DFT (r2SCAN) gives Cl on the Al site at the coincidence interface between RhAl(110) and O-terminated α-quartz SiO₂(0001) (substituting for Al 0.4 Å from the interface plane, towards the SiO2, one solute atom per 1.25 nm², matched at 10:6 surface cells, rotated by 0°, SiO2 strained by 0.9% and -1.1%) (remark: not checked against measurements; an idealized interface, with no sites tried inside the SiO2; the partner has distorted; a lower structure may exist; a lower, rearranged form isn't counted; the solute relaxes over 1 Å off that site) a solute segregation energy, referenced to a substitutional site in bulk RhAl (negative values favour segregation) of -2.42 eV.

DFT (r2SCAN) gives Mn_Rh at the Σ5 (310)[001] STGB of CsCl-type RhAl (one solute per 0.84 nm² of GB, occupying the most loosely packed Rh site) (remark: not checked against measurements) a solute segregation energy, referenced to a substitutional site in bulk RhAl (negative values favour segregation) of -0.55 eV.